First-principles data

formula & symmetry & method & result \\
\hline
SrAg$_2$F$_6$ & Cmcm & r2SCAN & average Bader volume of Ag 16.0 Å^3; average Bader volume of Sr 17.0 Å^3; average Bader volume of F 14.6 Å^3 \\
YIr$_4$B$_4$ & P4$_2$/n & r2SCAN & average Bader volume of Y 14.6 Å^3; average Bader volume of Ir 17.8 Å^3; average Bader volume of B 7.2 Å^3 \\
NiCu$_2$Zn & I-4m2 & r2SCAN & average Bader volume of Ni 11.9 Å^3; average Bader volume of Cu 11.5 Å^3; average Bader volume of Zn 11.2 Å^3 \\
PtCrTiO$_6$ & P4$_2$nm & r2SCAN & average Bader volume of Pt 12.1 Å^3; average Bader volume of Cr 6.9 Å^3; average Bader volume of Ti 6.8 Å^3; average Bader volume of O 11.1 Å^3 \\
Zr6MoPd & I4/mmm & r2SCAN & average Bader volume of Zr 19.9 Å^3; average Bader volume of Mo 23.5 Å^3; average Bader volume of Pd 23.3 Å^3 \\
Sc$_6$MnIr$_5$ & Cmmm & r2SCAN & average Bader volume of Sc 9.8 Å^3; average Bader volume of Mn 17.1 Å^3; average Bader volume of Ir 25.5 Å^3 \\
Sr3Ni2Cu2As4 & P-3m1 & r2SCAN & average Bader volume of Sr 18.7 Å^3; average Bader volume of Ni 15.7 Å^3; average Bader volume of Cu 17.6 Å^3; average Bader volume of As 27.0 Å^3 \\
monoclinic Mg$_2$NiH$_4$ & - & r2SCAN & average Bader volume of Mg 6.0 Å^3; average Bader volume of Ni 18.4 Å^3; average Bader volume of H 9.0 Å^3 \\
Sc$_3$Ni$_{20}$B$_6$ & Fm-3m & r2SCAN & average Bader volume of Sc 9.3 Å^3; average Bader volume of Ni 11.0 Å^3; average Bader volume of B 7.5 Å^3 \\
AgCd$_2$GaSe$_2$S$_2$ & Pm & r2SCAN+rVV10 & average Bader volume of Ag 22.2 Å^3; average Bader volume of Cd 21.4 Å^3; average Bader volume of Ga 14.9 Å^3; average Bader volume of Se 31.4 Å^3; average Bader volume of S 28.7 Å^3 \\
Y$_6$NiBr$_{10}$ & P-1 & r2SCAN+rVV10 & average Bader volume of Y 16.3 Å^3; average Bader volume of Ni 32.4 Å^3; average Bader volume of Br 38.0 Å^3 \\
CaCo$_2$N$_2$ & I4/mcm & r2SCAN & average Bader volume of Ca 13.7 Å^3; average Bader volume of Co 13.9 Å^3; average Bader volume of N 13.5 Å^3 \\
Ag$_2$PoSe$_3$ & C2/c & r2SCAN+rVV10 & average Bader volume of Ag 19.2 Å^3; average Bader volume of Po 23.9 Å^3; average Bader volume of Se 25.6 Å^3 \\
CuP$_2$Se$_6$ & C2/c & r2SCAN+rVV10 & average Bader volume of Cu 14.6 Å^3; average Bader volume of P 15.2 Å^3; average Bader volume of Se 28.5 Å^3 \\
La$_2$Nb$_2$N$_5$ & C2/m & r2SCAN & average Bader volume of La 19.1 Å^3; average Bader volume of Nb 11.4 Å^3; average Bader volume of N 14.2 Å^3 \\
Sc$_6$AgIn$_5$ & P2/m & r2SCAN & average Bader volume of Sc 13.3 Å^3; average Bader volume of Ag 27.4 Å^3; average Bader volume of In 31.3 Å^3 \\
CrFeB & Ima2 & r2SCAN & average Bader volume of Cr 9.1 Å^3; average Bader volume of Fe 10.1 Å^3; average Bader volume of B 8.3 Å^3 \\
In4SnS4 & Pa-3 & r2SCAN+rVV10 & average Bader volume of In 21.5 Å^3; average Bader volume of Sn 32.3 Å^3; average Bader volume of S 30.2 Å^3 \\
Mo$_2$FeB$_2$ & Immm & r2SCAN & average Bader volume of Mo 12.6 Å^3; average Bader volume of Fe 9.9 Å^3; average Bader volume of B 8.3 Å^3 \\
Ni$_2$InSeS$_2$ & Cc & r2SCAN & average Bader volume of Ni 13.6 Å^3; average Bader volume of In 19.3 Å^3; average Bader volume of Se 26.9 Å^3; average Bader volume of S 24.1 Å^3 \\
Ti9Te16 & P2/m & r2SCAN+rVV10 & average Bader volume of Ti 11.1 Å^3; average Bader volume of Te 35.0 Å^3 \\
LaMnNiP$_2$ & I-4m2 & r2SCAN & average Bader volume of La 21.3 Å^3; average Bader volume of Mn 11.1 Å^3; average Bader volume of Ni 12.6 Å^3; average Bader volume of P 20.5 Å^3 \\
La$_3$BiMn$_8$O$_{20}$ & Pm & r2SCAN+U & average Bader volume of La 17.3 Å^3; average Bader volume of Bi 16.5 Å^3; average Bader volume of Mn 8.0 Å^3; average Bader volume of O 12.5 Å^3 \\
RbYZnCl6 & P-31c & r2SCAN+rVV10 & average Bader volume of Rb 28.8 Å^3; average Bader volume of Y 13.9 Å^3; average Bader volume of Zn 10.4 Å^3; average Bader volume of Cl 33.3 Å^3 \\